## C1 Hf1 N3 Zr3 (space group Pmmm)
r2SCAN+SOC results
density of electronic states g(E) within roughly 0.4 eV on either side of the Fermi level: 0.281 states/eV per atom

## B2 WMo (110), 6.7 Å thick film
PBEsol results
surface formation energy: 3.4 J m⁻²